{"compound": "Sn2TeSe6", "system": "Se_{Sn}^{0} in a sheet, supercell size: 27 atoms", "method": "HSE06", "thickness d from the bottommost to the topmost atom [angstrom]": 3.259, "mean outward NN displacement Δr around the defect [angstrom]": -0.026, "greatest distance moved by any host atom [angstrom]": 0.134}
{"compound": "rhombohedral Np2NSb", "space_group": "#166", "method": "MACE-MPA-0 (machine-learned potential)", "lowest zone-center optical phonon frequency (negative if imaginary) [cm⁻¹]": 76.80}
{"compound": "rhombohedral Zn2Cd2SSe3", "space_group": "#160", "system": "As_{Se} (next to 4 Zn), substituted fraction x = 1/12", "method": "PBEsol+D3(BJ)", "remark": "doubtful", "cell spin magnetic moment [μ_B]": 0.431, "maximum local spin moment [μ_B]": 0.132}
{"compound": "NiAs-type aluminum arsenide", "system": "S_{As}, 5.56% S substitution", "method": "PBEsol", "remark": "doubtful", "DOS within ~0.4 eV of EF [states/eV per atom]": 0.170}